According to r2SCAN, the (101) surface of SrMgPd (Pnma) (ending in SrPd over Sr) has a specific surface energy of 0.6 J/m^2. At the r2SCAN level, Fe2Rh4ZnGa(001) surface (P4/mmm) (terminated by a half layer of FeZn over 2 Rh) shows a specific surface energy of 2.6 J/m^2. At the r2SCAN+rVV10 level, the (100) surface of LaSbTe (P4/nmm) (ending in half a plane of LaSbTe over LaSbTe) shows a specific surface energy of 1.0 J/m^2. At the r2SCAN level, the (110) surface of C15 HfFe2 (Fd-3m) (ending in half a plane of Fe over HfFe) shows a specific surface energy of 2.7 J/m^2. At the r2SCAN+rVV10 level, the (110) surface of Ba4InP4 (P42/nmc) (ending in 2 Ba over 2 P) shows a specific surface energy of 0.5 J/m^2. According to r2SCAN, A15 V3Pd(100) surface (terminated by a half layer of V over V2Pd) has a specific surface energy of 2.7 J/m^2. According to r2SCAN+U, the (101) surface of K2TiF5 (Pnma) (ending in 2 K over KF2) has a specific surface energy of 0.3 J/m^2. At the r2SCAN level, AuAl(110) surface (P21/m) (terminated by Al over Al and 2 Au) shows a specific surface energy of 1.0 J/m^2. At the r2SCAN level, the (10-11) surface of Co3Ge2 (R-3m) (ending in CoGe over Ge) shows a specific surface energy of 1.4 J/m^2. At the r2SCAN+rVV10 level, TbZrSb(103) surface (I4/mmm) (terminated by a half layer of Zr over Sb) shows a specific surface energy of 1.6 J/m^2. According to r2SCAN, BaRh2Ge2(101) surface (I4/mmm) (terminated by a half layer of Ba over Rh) has a specific surface energy of 1.3 J/m^2. At the r2SCAN level, cubic LaAlO3(110) surface (Pm-3m) (terminated by a half layer of O over LaAlO) shows a specific surface energy of 1.6 J/m^2. According to r2SCAN, the (10-12) surface of SrAs2O6 (P63/mcm) (ending in 2 O over As) has a specific surface energy of 0.8 J/m^2. At the r2SCAN level, In3AlP4(100) surface (P-43m) (terminated by a half layer of In over 2 P) shows a specific surface energy of 1.0 J/m^2. According to r2SCAN, CaC2-type LaC2(110) surface (terminated by LaC2 over LaC2) has a specific surface energy of 0.7 J/m^2. According to r2SCAN, BaNi2Si2(111) surface (Cmcm) (terminated by Si over Ni) has a specific surface energy of 1.3 J/m^2.